DFT results

## GaGeO₃ [P3̄1m]
r²SCAN results
electron effective mass in the lightest direction: 0.24 m_e
heaviest principal electron mass: 0.34 m_e
vertical energy gap from the conduction band edge to the next band up: 3.28 eV
smallest splitting between the lowest and next conduction bands near the conduction band minimum: 3.14 eV
absolute CBM offset between spin channels: 0.00 eV
hole effective mass in the lightest direction: 0.46 m_e